DFT results

- Cs2CoSiO4 (space group Cmc21), vanadium atom occupying a Si lattice site, 1 in 4: r2SCAN+rVV10 net spin moment of the cell 11 μB, largest spin moment on one atom 2.477 μB